crystal; system; method; remark; result
non-crystalline In–Ga–Zn oxide with [In]:[Ga]:[Zn] = 1:3:6; "Zn atom (neighbours O at 1.83, 1.85 and 1.91 Å; nearest metal Zn at 3.07 Å; 2.56 Å from the defect) at an O vacancy (charge +2; the missing O was bonded to 1 Ga and 3 Zn; nearest metals Zn at 2.2 Å, Ga at 2.5 Å, Zn at 2.6 Å, Zn at 2.7 Å and Zn at 3.4 Å)"; r2SCAN ΔSCF; "not checked against measurements; a learned potential made the glass; without the cell's charged background, about 0.2 eV higher per unit of positive charge"; Zn 2p XPS binding energy shift vs. the mean over Zn atoms in the defect-free film 0.63 eV
a-InGaZnO₄; "Zn atom (neighbours O at 1.92, 1.94, 2.01 and 2.04 Å; nearest metal Ga at 3.24 Å; 2.35 Å from the defect) at an O vacancy (charge +2; the missing O was bonded to 1 In, 1 Ga and 2 Zn; nearest metals Zn at 2.2 Å, Zn at 2.4 Å, In at 2.4 Å, Ga at 3.0 Å and In at 3.6 Å)"; LAK ΔSCF on r2SCAN geometries; "not checked against measurements; a learned potential made the glass; includes a lasting rearrangement of the glass; without the cell's charged background, about 0.2 eV higher per unit of positive charge"; Zn 2p XPS binding energy shift vs. the mean over Zn atoms in the defect-free film -0.37 eV
amorphous In-Zn oxide (In:Zn = 1:3); "Zn atom (with a share of the trapped electrons; neighbours O at 1.96, 2.02 and 2.13 Å; nearest metal Zn at 2.54 Å; 1.44 Å from the defect) at an O vacancy (charge 0; the missing O was bonded to 1 In and 3 Zn; nearest metals Zn at 1.4 Å, Zn at 1.8 Å, In at 2.0 Å, Zn at 2.5 Å and Zn at 3.1 Å)"; HSE06 ΔSCF on r2SCAN geometries; "not checked against measurements; a learned potential made the glass; the structure isn't a minimum in HSE06"; Zn 2p XPS binding energy shift vs. the mean over Zn atoms in the defect-free film -0.02 eV
a-InZnO (In:Zn = 1:5); nearest metal to an H on metal at an O vacancy holding one H (charge +1); LAK ΔSCF on r2SCAN geometries; "not checked against measurements; a learned potential made the glass; without the cell's charged background, about 0.2 eV higher per unit of positive charge; some sites include a lasting rearrangement of the glass"; "mean Zn 2p core-level binding-energy shift over 5 Zn sites (relative to the Zn mean in the defect-free film) 0.27 eV; lowest Zn 2p binding energy shift among 5 Zn sites with respect to the Zn average in the defect-free film -0.03 eV; highest Zn 2p core-level shift among 5 Zn sites, relative to the mean Zn 2p binding energy of the defect-free film 0.50 eV"
non-crystalline In–Ga–Zn oxide with [In]:[Ga]:[Zn] = 2:1:3; "Zn atom (with a share of the trapped electrons; neighbours O at 1.94, 2.03 and 2.05 Å; nearest metal In at 2.80 Å; 1.71 Å from the defect) at an O vacancy (charge 0; the missing O was bonded to 1 In, 1 Ga and 2 Zn; nearest metals Zn at 1.7 Å, In at 1.7 Å, Ga at 2.0 Å, Zn at 2.4 Å and Zn at 3.5 Å)"; r2SCAN ΔSCF; "not checked against measurements; a learned potential made the glass; it may ionize in a larger cell; includes a lasting rearrangement of the glass"; Zn 2p XPS binding energy shift vs. the mean over Zn atoms in the defect-free film 0.14 eV
non-crystalline In–Ga–Zn oxide with [In]:[Ga]:[Zn] = 1:3:2; "Zn atom (neighbours O at 1.84, 1.89 and 1.95 Å; nearest metal Ga at 2.91 Å; 2.4 Å from the defect) at an O vacancy (charge +2; the missing O was bonded to 1 Ga and 2 Zn; nearest metals Zn at 2.4 Å, Zn at 2.6 Å, Ga at 2.8 Å, Ga at 3.4 Å and Ga at 3.4 Å)"; HSE06 ΔSCF on r2SCAN geometries; "not checked against measurements; a learned potential made the glass; without the cell's charged background, about 0.2 eV higher per unit of positive charge"; Zn 2p XPS binding energy shift vs. the mean over Zn atoms in the defect-free film 0.37 eV
a-GaZnO (Ga:Zn = 1:1); "Zn atom (neighbours O at 1.92, 1.94 and 2.14 Å; H at 1.68 Å; nearest metal Zn at 3.05 Å; 1.68 Å from the defect) at an O vacancy holding one H (charge +1; as H on metal; the missing O was bonded to 2 Ga and 2 Zn; nearest metals Zn at 1.8 Å, Zn at 2.0 Å, Ga at 2.5 Å, Zn at 3.0 Å and Ga at 3.0 Å)"; LAK ΔSCF on r2SCAN geometries; "not checked against measurements; a learned potential made the glass; without the cell's charged background, about 0.2 eV higher per unit of positive charge"; Zn 2p XPS binding energy shift vs. the mean over Zn atoms in the defect-free film 0.01 eV
amorphous In-Zn oxide (In:Zn = 1:1); "Zn atom (neighbours O at 1.92, 1.96 and 2.00 Å; H at 1.69 Å; nearest metal Zn at 3.01 Å; 1.69 Å from the defect) at interstitial H (charge -1; as H on metal; nearest metals Zn at 1.7 Å, Zn at 1.8 Å, In at 2.2 Å, Zn at 3.3 Å and Zn at 3.3 Å)"; LAK ΔSCF on r2SCAN geometries; "not checked against measurements; a learned potential made the glass; usually not the lowest form at this charge; includes a lasting rearrangement of the glass; without the cell's charged background, about 0.2 eV higher per unit of positive charge"; Zn 2p XPS binding energy shift vs. the mean over Zn atoms in the defect-free film 0.09 eV
non-crystalline In–Ga–Zn oxide with [In]:[Ga]:[Zn] = 5:1:6; "Zn atom (neighbours O at 1.97, 2.00, 2.09 and 2.19 Å; H at 1.82 Å; nearest metal In at 3.02 Å; 1.82 Å from the defect) at an O vacancy holding two H (charge 0; as two H on metals; the missing O was bonded to 1 In and 3 Zn; nearest metals Zn at 1.9 Å, Zn at 1.9 Å, In at 2.1 Å, Zn at 2.2 Å and In at 3.6 Å)"; r2SCAN ΔSCF; "not checked against measurements; a learned potential made the glass"; Zn 2p XPS binding energy shift vs. the mean over Zn atoms in the defect-free film -0.14 eV
wurtzite zinc oxide; Si_Zn-Cu_Zn pair, charge +1, atom: Zn with 4 O at 1.98 to 2.00 Å and 1 Cu at 2.70 Å, 2.7 Å from the defect; PBEsol ΔSCF on r2SCAN geometries; such values missed their lab check, which had only other elements; Zn 2p BE shift vs. pristine crystal 0.24 eV
amorphous In-Ga-Zn oxide (In:Ga:Zn = 4:2:3); "Zn atom (neighbours O at 1.99, 2.00, 2.04 and 2.06 Å; nearest metal Zn at 3.05 Å; 3.54 Å from the defect) at interstitial H (charge +1; as a hydroxyl; nearest metals Zn at 2.5 Å, In at 2.6 Å, Ga at 2.6 Å, In at 3.3 Å and Ga at 3.4 Å)"; LAK ΔSCF on r2SCAN geometries; "not checked against measurements; a learned potential made the glass; includes a lasting rearrangement of the glass; without the cell's charged background, about 0.2 eV higher per unit of positive charge"; Zn 2p XPS binding energy shift vs. the mean over Zn atoms in the defect-free film 0.29 eV
non-crystalline In–Ga–Zn oxide with [In]:[Ga]:[Zn] = 3:1:2; "Zn atom (neighbours O at 1.92, 1.95, 1.96 and 2.00 Å; nearest metal Zn at 2.80 Å), melt-quench model no. 4, without defects"; r2SCAN ΔSCF; "not checked against measurements; a learned potential made the glass"; Zn 2p XPS binding energy shift vs. the mean over Zn atoms in the defect-free film -0.11 eV